Ti3SiN2 (P63/mmc) was studied in anisotropic Eliashberg theory in r2SCAN, where its anisotropic Migdal–Eliashberg critical temperature T_c (r²SCAN, SOC-corrected where applicable) equals 3.6 K. Within anisotropic Eliashberg theory in r2SCAN, Zn2Ca2Si3 (Cmcm) is found to have an anisotropic Migdal–Eliashberg critical temperature T_c (r²SCAN, SOC-corrected where applicable) of 0.6 K. PdTi3C2 (P63/mmc) was studied in anisotropic Eliashberg theory in r2SCAN, where its anisotropic Migdal–Eliashberg critical temperature T_c (r²SCAN, SOC-corrected where applicable) equals 3.1 K. InAg3Ba3 (Cmcm) was studied in anisotropic Eliashberg theory in r2SCAN, where its anisotropic Migdal–Eliashberg critical temperature T_c (r²SCAN, SOC-corrected where applicable) equals 0.4 K.